Calculations on InAl3STe5 (Cm) (at 3 GPa) with HSE06 hybrid DFT yield a calculated smallest direct gap of 1.114 eV. Calculations on Ca2Nb2O7 (C2/m) (-2% biaxial strain in the (001) plane) with DFT (PBEsol) yield a calculated smallest direct gap of 4.124 eV. With evGW0@r²SCAN, we obtain for NaHCl2 (Pnnm) (+4.5% uniaxial strain along [010]) a calculated smallest direct gap of 8.866 eV. Calculations on AgAlSe2 (P-4m2) (-3% biaxial strain in the (001) plane) with HSE06 hybrid DFT yield a calculated smallest direct gap of 1.933 eV, a median energy of the optical transitions of 6.728 eV, an energy relative to the unstrained cell of 9.895 meV/atom and a mean in-plane stress, positive in tension of -2.222 GPa. Measurements on unstrained AgAlSe2 (chalcopyrite, I-42d) find a band gap of 2.55 eV. Calculations on PbNa2GeO4 (I222) with HSE06 hybrid DFT yield a calculated smallest direct gap of 4.288 eV. Calculations on RbKHgTe (F-43m) with r2SCAN meta-GGA yield a calculated smallest direct gap of 2.236 eV. Calculations on Ga3Se2S (P3m1) (+1.5% biaxial strain in the (0001) plane) with HSE06+D3 yield a calculated smallest direct gap of 1.584 eV, a hole mass (harmonic mean over directions) of 0.404 m_e, an energy relative to the unstrained cell of 3.913 meV/atom and a mean in-plane stress, positive in tension of 1.825 GPa. With PBEsol+D3(BJ), we obtain for Ga2S2Te (I41md) a calculated smallest direct gap of 2.126 eV.